Calculated properties

the aqueous half-reaction [Ce(C2O4)(H2O)6]²⁺ + H2O + e⁻ ⇌ [Ce(C2O4)(H2O)7]⁺ (ligand, in any protonation state: oxalate) was studied in ωB97M-V/C-PCM//B3LYP-D4 with no outer waters and a literature proton hydration energy (remark: the same calculation in ωB97M-V/SMD missed its lab check), where its standard electrode potential vs SHE equals 2.65 V.
Within r2SCAN meta-GGA, interstitial H at the Sb core of the 30° Shockley partial in AlSb in F-43m (Burgers vector 1/6⟨112⟩, line along ⟨110⟩, glide plane (111), core structure: glide set, with its core atoms paired along the line, one defect per 17.5 Å of line) is found to have a nearest-neighbour distance of H in the bulk, charge state -1 of 1.84 angstrom and a Löwdin partial charge of H in the bulk for the -1 charge state of -0.22 e.
B bound to the Al vacancy in Ru2Al3 in #139 (most favorable of the nonequivalent Al sites, B surrounded by 4 Ru and 1 Al atoms) was studied in RPBE on rescaled r2SCAN geometries (remark: not checked against measurements), where its binding energy of interstitial boron to the vacancy excluding ZPE (positive for attraction) equals 2.66 eV and its zero-point-corrected vacancy binding energy E_bind of interstitial B (ZPE from r2SCAN, positive when binding is favorable) equals 2.69 eV.
Within ωB97M-V//r2SCAN+rVV10, the reaction Al* + 3 F* + 2 iPrOH(g) → Al vacancy + AlF(OiPr)2(g) + 2 HF(g) at a top Al atom (originally bonded to 6 F) on α-AlF3(01-12) at the hexacoordinated surface site (simulation cell with a 1.92 nm² cross-section parallel to the surface) (remark: r2SCAN+rVV10 missed its lab check on which materials etch) is found to have a ΔE_rxn per atom removed (overall reaction) of 6.43 eV.
Within PBEsol ΔSCF on r2SCAN+rVV10 geometries, a C atom (bonded to 3 H and Pt; C-Pt 2.03 Å) of intact adsorbed Pt(MeCp)Me3 on bare, unpassivated (110) GaAs (at a coverage of 0.74/nm²) (remark: not checked against measurements; partly dissociated, with a bond stretched by over 18%; less sure, as electrons probably drifted into a level that the hole pulls down) is found to have a core-level C 1s binding-energy shift (relative to C bonded to 3 H and Pt in gaseous Pt(MeCp)Me3) of 0.16 eV.
Within DD-PBE0 on HSE06 geometries, Lu_{Hf} in o-hafnium dioxide in #29 (charge 0, spin 1/2, about C1 symmetry, nucleus: O with 3 Hf at 2.05 to 2.15 Å, 2.72 Å from the atom with the most spin) (remark: a lower, rearranged state exists; the defect's images may have set the spin's place; the electron may be partly the host's own) is found to have an isotropic ¹⁷O hyperfine constant A_iso of -4.59 MHz, a ¹⁷O anisotropic HFCC A_aniso (A∥ = A_iso + 2A_aniso) of -6.17 MHz, a ¹⁷O quadrupolar coupling constant C_Q of 1.08 MHz and a site spin magnetisation (Voronoi-cell integration) of 0.035 electrons.
The reaction O(surface) + 1/2 S2(g) → S(surface) + 1/2 O2(g) on initially bare rutile GeO2(110), after replacing 1.9 O per nm² by S (simulation cell with a 1.07 nm² cross-section parallel to the surface) was studied in rev-vdW-DF2//r2SCAN+rVV10 (remark: not checked against measurements; sensitive to the slab's thickness), where its coverage-averaged reaction energy, 0 → this coverage equals 1.66 eV.
SiHI2 on the PF3-modified Mo3Si(110) slab (silicon termination, initial PF3 surface density 3.7 per nm²) (1.35 nm² of surface per periodic cell) was studied in RPBE//rev-vdW-DF2 (remark: the same calculation in rev-vdW-DF2 missed its lab check on clean surfaces; the layer rearranges into a higher form than its reference, and a lower one may exist; an adsorbed state may be short-lived), where its formation energy w.r.t. HI(g) + SiH4(g) + H2(g) equals -0.64 eV and its change in adsorbate binding energy from the clean surface (positive = weakened, negative = strengthened) equals 1.47 eV.
Within G0W0@ωB97X-D3(BJ)//ωB97X-D3(BJ), gaseous Fe(CO)3(PF3) (name: tricarbonyl(trifluorophosphine)iron) (remark: not checked against measurements; a ground state's spin is unsure) is found to have an E_B of occupied level 7 (numbered from the HOMO, degenerate levels grouped) of 13.1 eV, an E_B of occupied level 8 (numbered from the HOMO, degenerate levels grouped) of 15.0 eV, an E_B of occupied level 9 (numbered from the HOMO, degenerate levels grouped) of 15.1 eV, an E_B of occupied level 10 (numbered from the HOMO, degenerate levels grouped) of 15.3 eV, an E_B of occupied level 11 (numbered from the HOMO, degenerate levels grouped) of 15.7 eV and an E_B of occupied level 12 (numbered from the HOMO, degenerate levels grouped) of 16.0 eV.
An O atom (bonded to 2 In and 2 Zn; 3.42 Å from the defect) at an O vacancy (charge +2; the missing O was bonded to 1 In and 3 Zn; nearest metals Zn at 2.1 Å, Zn at 2.1 Å, In at 2.5 Å, Zn at 2.8 Å and In at 3.3 Å) in amorphous In-Zn oxide (In:Zn = 1:3) was studied in r2SCAN meta-GGA (remark: such values missed their lab check; a learned potential made the glass), where its ¹⁷O quadrupolar coupling constant C_Q equals 2.74 MHz and its asymmetry parameter of the nuclear quadrupole interaction equals 0.73.
A Zn atom (bonded to 4 O; 3.68 Å from the defect) at an O vacancy holding two H (charge 0; as two H on metals; the missing O was bonded to 1 In and 3 Zn; nearest metals Zn at 1.8 Å, In at 1.8 Å, Zn at 2.2 Å, Zn at 2.7 Å and In at 3.2 Å) in amorphous InZnO_x (In/Zn = 1/2) was studied in HSE06 on r2SCAN geometries (remark: such values missed their lab check; a learned potential made the glass), where its ⁶⁷Zn C_Q equals -20.3 MHz.
Within r2SCAN meta-GGA, a Zn atom (bonded to 4 O and 1 H; to 4 O without the defect; 1.97 Å from the defect) at interstitial H (charge -1; as H on metal; nearest metals Zn at 1.6 Å, Zn at 2.0 Å, Zn at 2.4 Å, Ga at 2.5 Å and Ga at 2.9 Å) in amorphous GaZnO_x (Ga/Zn = 1/2) (remark: not checked against measurements; a learned potential made the glass; usually not the lowest form at this charge; includes a lasting rearrangement of the glass; without the cell's charged background, about 0.2 eV higher per unit of positive charge; with the core hole its sign may differ) is found to have a ΔE_B(Zn 1s, initial state) with respect to the pristine-film Zn average of 0.32 eV and a ΔE_B(Zn 1s, initial state) with respect to the same site in the defect-free cell of -0.33 eV.
a parallel bilayer of boron phosphide sliding from Ab Bc to Ab Ca stacking (sites lettered from the bottom, anions in capitals) was studied in rev-vdW-DF2 (remark: the same calculation in r2SCAN+rVV10 missed its lab check), where its width of a shear domain wall in the Frenkel–Kontorova model equals 4.92 nm.
Within TASK, V_O with 2 N substituting for 2 adjacent O, near the amorphous HfO2/amorphous InGa3Zn2O8 interface (a-HfO2 side of interface 1, d = 0.2 Å) (remark: one site in one model; shallow levels aren't counted; includes a wider rearrangement of the stack; the defect moves or rebonds away from this site; a nearby site is lower; a lower state of another sort isn't counted) is found to have a preferred charge state for a Fermi level at the valence band top of amorphous InGa3Zn2O8 of 5 e.
Within r2SCAN meta-GGA, interstitial B diffusion in tantalum hemicarbide (Ta2C) in #164 (B adjacent to 2 Ta at the highest saddle for diffusion parallel to the (001) plane) is found to have a ħω of B (softer of two modes perpendicular to the path, fixed host) of 39 meV and a ħω of B (stiffer of two modes perpendicular to the path, fixed host) of 143 meV.
Within PBEsol on rescaled r2SCAN geometries, a freestanding (111) thin film (t = 1.09 nm) of Al2Sc in #227 (9 atomic planes, both surfaces ending in Al 1.64 Å above the adjacent Sc plane as cut) (remark: this method missed its lab check on elements' work functions) is found to have a work function of 4.35 eV.